DFT results

compound	space group	system	functional	remark	E_form [eV]
Fe3CoPtNi3	Fmmm	neutral Fe vacancy (next to 2 Co, 2 Fe, 6 Ni and 2 Pt), 32-atom cell, from the pure elements	PET-OMat-S (machine-learned potential)	-	1.66
rhombohedral Y6IrO12 (yttrium iridium oxide)	R-3	neutral O vacancy defect (v_O) (next to 4 Y), 38-atom supercell, elemental reference states	r²SCAN	-	2.57
trigonal ZrTi3C2Se2	P3m1	neutral Se-on-Ti antisite (Se_Ti) (site 1 of 3), 32-atom supercell, elemental reference states	r²SCAN+D3(BJ)	-	6.11
tetragonal Pd7InBi2Te2 (palladium indium bismuth telluride)	I4/mmm	neutral In-on-Te antisite (In_Te), 24-atom supercell, elemental reference states	LDA	doubtful: it includes the strain energy of another functional's geometry	0.04
rhombohedral intermetallic V3Mn2Al2	R-3m	neutral vanadium vacancy defect (Va_V) (4-fold site), 28-atom supercell, elemental reference states	PET-OMat-S (machine-learned potential)	-	1.58
orthorhombic Hf2Nb2CN2	Imm2	neutral N vacancy defect (v_N) (site 1 of 2), 35-atom supercell, elemental reference states	r²SCAN	-	2.87
trigonal Y3PdNiCuAl3	P3	neutral Pd-on-Al antisite (Pd_Al), 27-atom supercell, elemental reference states	vdW-DF-C09	doubtful: it includes the strain energy of another functional's geometry	-0.13
cubic intermetallic Zr7In	Fm-3m	neutral H interstitial defect (H_i), 32-atom simulation cell, In-rich chemical potentials	r²SCAN	-	-0.83
HfTi4S10	P-3m1	neutral Ti interstitial, 60-atom cell, from the pure elements	rVV10	-	-2.22
hexagonal WMo3Se6Te2	P-6m2	neutral Xe interstitial defect (Xe_i), 36-atom supercell, elemental reference states	rev-vdW-DF2	doubtful: it includes the strain energy of another functional's geometry	2.88
tetragonal HfMoSi4 (hafnium molybdenum silicide)	P4/mmm	neutral Si vacancy defect (v_Si) (14-fold site), 24-atom supercell, elemental reference states	BEEF-vdW	doubtful: it includes the strain energy of another functional's geometry	2.63
tetragonal Cd2STe	I-42d	neutral interstitial Cd (Cd_i), 40-atom supercell, elemental reference states	PET-MAD-S 1.6 (machine-learned potential)	-	2.01
In5Sn3	P4/mmm	neutral In vacancy (site 3 of 3), 32-atom cell, Sn-rich	GGA-PBEsol	-	0.42
monoclinic Cd5ZnS5Se	Cm	neutral Li interstitial defect (Li_i), 36-atom supercell, elemental reference states	r²SCAN+D4	doubtful	0.32
tetragonal LaPd4P2 (lanthanum palladium phosphide)	P4_2/mnm	neutral N interstitial defect (N_i), 28-atom supercell, elemental reference states	GGA-PBEsol	-	0.41
rhombohedral MgNi2IrO6 (magnesium nickel iridium oxide)	R3	neutral Ni-on-Ir antisite (Ni_Ir), 40-atom supercell, elemental reference states	HSE	doubtful: it includes the strain energy of another functional's geometry	1.07